First-principles data

compound; symmetry; case; functional; remark; result
zinc-blende GaAs; F-43m; (110) surface; band alignment (HSE06, as a correction to r2SCAN+rVV10); -; "margin for making hydrogen at pH 7 by HSE06 0.19 eV; margin for making oxygen at pH 7 by HSE06 0.03 eV; limiting margin for splitting neutral water by HSE06 at the most stable face 0.03 eV"
GdNaO₂; I4₁/amd, No. 141; -; r2SCAN meta-GGA; -; energy of formation -2.97 eV/atom
ScBaO₃; Pm3̄m, No. 221; -; GGA-PBEsol; -; "largest atomic moment 0.32 μB; magnetisation 0.16 T; size of the spin polarisation at Fermi level 98 %; lead of parallel spins over the best other order 13 meV per magnetic atom"
RbSnS4; P21/c; -; r2SCAN+rVV10; -; static permittivity that screens a point charge 9.2
Pt₁₃Eu₃B₂; P6/mmm, No. 191; -; r2SCAN+rVV10; -; "elongation of the equilibrium shape 1.06; flatness of the equilibrium shape 1; mean surface energy of the equilibrium shape 1.914 J/m²; formation energy of a 5 nm particle -0.452 eV per atom; sphericity of the equilibrium shape 0.97"
Rb₆SBr₄; R3̄c, No. 167; (101̄1) facet; r2SCAN+rVV10; -; surface energy 0.22 J/m2
DyMg2In3; P4/mmm; (110) surface, slab: large; RPBE; -; "adsorption energy of Cl by RPBE -1.94 eV; adsorption energy of OH by RPBE -1.33 eV; adsorption energy of Cl less that of OH by RPBE -0.609 eV"
MgCd4Te5; P3m1; -; r2SCAN+rVV10; -; "density 5.37 g/cm³; energy above competing phases 3 meV/atom; cohesive energy 2.58 eV/atom"
MnCuAs; Pnma; -; r2SCAN meta-GGA; -; energy of formation -0.25 eV/atom
V₂MnO₅; Cmcm, No. 63; -; r2SCAN+U; -; "shear modulus 65 GPa; Young's modulus 173 GPa"
ordered Ga₀.₅Al₀.₅N; Pmc2₁, No. 26; -; HSE06 hybrid DFT; -; volume 10.9 Å³/atom
FeNbTe3; P21/m; scheme: MBD-FI, parts: layers; HSE06 without dispersion (on r2SCAN+rVV10's structures); -; exfoliation energy in HSE06 without a dispersion term 1.6 meV/Å²
Al₂Co; Fd3̄m, No. 227; -; r2SCAN meta-GGA; -; "spin polarisation of the current, negative for the minority spin 0.00 %; lowest plasma frequency of any direction 3.56 eV; highest plasma frequency of any direction 3.56 eV; resistivity times mean free path 14.3 10⁻¹⁶ Ω m²; resistivity times mean free path, along the best axis 14.3 10⁻¹⁶ Ω m²; resistivity times mean free path, along the worst axis 14.3 10⁻¹⁶ Ω m²"
Ba8HfZr7O24; Pm-3m; -; r2SCAN0; -; energy of formation -3.66 eV/atom
Sn₄TiO₁₀; P1̄, No. 2; Cu interstitial defect (Cuᵢ); the study of a defect in HSE06 (with r2SCAN's lattice and size correction); -; "defect's donor level by HSE06, below the conduction-band bottom 0.40 eV; defect's deepest level by HSE06, from the nearer band edge 1.06 eV"
InSbSe; Pm; -; r2SCAN+rVV10; -; "density 5.48 g/cm³; energy above competing phases 17 meV/atom; cohesive energy 3.12 eV/atom"
NbAgCs₂Se₄; Fddd, No. 70; -; r2SCAN+rVV10; -; "density 4.71 g/cm³; energy above competing phases -24 meV/atom; cohesive energy 3.91 eV/atom"
CdLuCsTe₃; Cmcm, No. 63; (010) facet; r2SCAN meta-GGA; -; ionization energy 2.73 eV
LiSr₃Zr₄As₈O₃₂; P1, No. 1; -; r2SCANh; the magnetic order is undecided; "largest atomic moment 0.43 μB; magnetisation 0.02 T"
ScCsO₂; Fd3̄m, No. 227; -; r2SCAN meta-GGA; -; energy of formation -2.84 eV/atom
1T-chromium diselenide; -; -; r2SCAN+rVV10; -; energy of formation -0.65 eV/atom
Mg₄Bi₂O₉; P3̄c1, No. 165; -; HSE06 hybrid DFT; -; calculated band gap 3.03 eV
C15 Pt₂Ca; Fd3̄m, No. 227; (311) facet; GGA-PBEsol; -; work function 3.84 eV
ordered MgSn₀.₅Ge₀.₅N₂; Pmn2₁, No. 31; -; r2SCAN+rVV10; -; energy of formation -0.66 eV/atom